According to LAK on r2SCAN geometries, an O atom (bonded to 3 In; 1.79 Å from the defect) at interstitial H (charge +1; as a hydroxyl; nearest metals Ga at 2.3 Å, In at 2.8 Å, In at 2.9 Å, In at 3.2 Å and In at 3.3 Å) in low-density amorphous structure of InGaZnO4 at 5.53 grams per cubic centimetre (remark: such values missed their lab check; a learned potential made the glass) has a quadrupole coupling C_Q of ¹⁷O of -3.30 MHz.